Computed values

compound	symmetry	system	method	result
hexagonal Mg6SrZn4	P-6m2	neutral Zn vacancy (V_Zn) (8-fold site), simulation box of 33 atoms	DFT (PBEsol)	mean density of states in a window of roughly ±0.4 eV centred on EF 0.410 states/eV per atom
tetragonal Au3CaY2	P4/mmm	Ni dopant on an Au site (Ni_Au) (14-fold site), sublattice concentration 1/12	hybrid DFT (HSE06)	mean density of states in a window of roughly ±0.4 eV centred on EF 0.491 states/eV per atom
orthorhombic Ag3AuPd4Zn2	Amm2	-	DFT (r2SCAN)	mean density of states in a window of roughly ±0.4 eV centred on EF 0.247 states/eV per atom; shear modulus (VRH average) 44.93 GPa; E_Hill 121.7 GPa; enthalpy of mixing ΔH_mix from the I4/mmm end members Pd2Au2Zn and Pd2Ag2Zn -13.65 meV atom⁻¹; Poisson's ratio (Voigt–Reuss–Hill average) 0.355; polycrystalline longitudinal elastic wave velocity vl 4.154 km/s
rhombohedral Al6PdSr2Zn	R-3	-	hybrid DFT (HSE06)	mean density of states in a window of roughly ±0.4 eV centred on EF 0.228 states/eV per atom
tetragonal Fe2MgMnN	P4/mmm	-	DFT (LDA)	mean density of states in a window of roughly ±0.4 eV centred on EF 1.141 states/eV per atom; spin polarisation near the Fermi level -16.76 %; highest spin moment of any atom 2.442 μB
L12 Ni3Fe	Pm-3m	In substituting for Ni, 16.7% In	DFT (PBEsol)	mean density of states in a window of roughly ±0.4 eV centred on EF 1.084 states/eV per atom; spin polarisation near the Fermi level -66.21 %; net μ_spin per cell 8.371 μB; highest spin moment of any atom 2.794 μB
TaNi2Te3	P21/m	-	HISS	mean density of states in a window of roughly ±0.4 eV centred on EF 0.288 states/eV per atom
tetragonal Mg2ScZn	P4mm	-	DFT (LDA)	mean density of states in a window of roughly ±0.4 eV centred on EF 0.705 states/eV per atom